Computed values

* PtY (space group Cmcm, #63): r2SCAN, from the Fermi surface mean free-carrier plasma frequency ω<sub>pl</sub> 5.00 eV
* Si<sub>13</sub>As<sub>9</sub> (space group P2/m, #10), (001) surface plane: r2SCAN specific surface energy 0.32 J m⁻²
* BeMg<sub>3</sub>S<sub>4</sub> (space group P-43m, #215), temperature: 300: Boltzmann equation in the hybrid HSE06 direction-averaged lattice thermal conductivity κ<sub>lat</sub> at 300 K from the HSE06 phonon BTE 25.07 W/m-K, smallest principal value of the lattice thermal conductivity tensor at 300 K (HSE06) 25.1 W/m-K, κ<sub>L</sub>,max/κ<sub>L</sub>,min at 300 K (HSE06, BTE) 1.00, mode-averaged relative phonon linewidth ⟨Γ/ω⟩ (HSE06 + BTE, 300 K) 0.67 %, relative coherence contribution to the lattice thermal conductivity at 300 K (BTE, HSE06) 1.68 %
* NiCo<sub>6</sub>Mn (space group Fm-3m, #225): PBEsol phonon-limited electrical resistivity at 300 K in the lowest-resistivity direction 19.53 μΩ·cm, mean spin polarisation of the phonon-limited current 49 %, abs(mean current spin polarization), e–ph scattering only 49 %, max. current spin polarization P<sub>max</sub> over all directions (e–ph scattering only) 49 %
* Pt<sub>4</sub>Ge<sub>3</sub>SiTe<sub>4</sub> (space group R3, #146): r2SCAN+rVV10 bulk elastic modulus 129 GPa
* GeS<sub>2</sub> (space group P4<sub>2</sub>/nmc, #137), bands: hse06, direction: fastest, kelvin: 300, field: 100, length: 50: ensemble Monte Carlo (on r2SCAN's valleys corrected by HSE06) peak electron drift velocity 1.34 10⁷ cm/s, field required for 90% of maximum electron velocity 51 kV/cm, percentage fall in electron velocity from its maximum on doubling the field 17 %, electron drift velocity v<sub>d</sub> at E = 100 kV/cm 1.27 10⁷ cm/s, ensemble-averaged electron energy at a field strength of 100 kV/cm 0.250 eV, electron ⟨v⟩ over the first 50 nm travelled at F = 100 kV/cm 1.62 10⁷ cm/s
* AlZnBiSe<sub>4</sub> (space group P4/nnc, #126): r2SCAN+rVV10 atomic volume 24.8 Å3/atom
* NbZrC<sub>2</sub> (space group P4/nmm, #129): PBEsol electron-phonon-coupling-weighted log-average phonon energy 28.1 meV, defect-free London length λ<sub>L</sub> 50 nm, clean-limit coherence length 46 nm, Fermi-surface variation of the superconducting energy gap Δ 66 %, electron–phonon coupling constant times mean square phonon energy 1329 meV²
* Al<sub>2</sub>AcLaO<sub>6</sub> (space group Fm-3m, #225): r2SCAN net magnetization 0.00 μB/atom
* CaCo2O4 (space group Pnma), temperature: 300: r2SCAN+rVV10 phonon thermal conductivity along the c axis at 300 K from r2SCAN Boltzmann transport calculations 22.77 W/m-K
* LaAsO<sub>4</sub> (space group P6<sub>2</sub>22, #180): r2SCAN0 total (electronic + ionic) dielectric constant 8.7
* TiBeLi<sub>2</sub>O<sub>4</sub> (space group I-42m, #121), temperature: 300: Boltzmann equation in PET-MAD, on a structure that the potential relaxed and DFT didn't directionally averaged lattice contribution to the thermal conductivity at 300 K (MLFF + BTE) 28.09 W/m-K, κ<sub>L</sub> along the highest-κ<sub>L</sub> direction (BTE, MLIP, 300 K) 32.69 W/m-K, lowest directional lattice thermal conductivity at 300 K from the Boltzmann transport equation with a machine-learning interatomic potential 18.89 W/m-K, max-to-min anisotropy ratio of the phonon thermal conductivity at 300 K from BTE calculations with a machine-learned force field 1.73, directionally averaged lattice thermal conductivity κ<sub>L</sub> of the isotopically pure crystal at 300 K from the phonon BTE with an ML potential 29.03 W/m-K, avg. phonon linewidth/frequency (300 K, BTE, ML potential) 0.68 %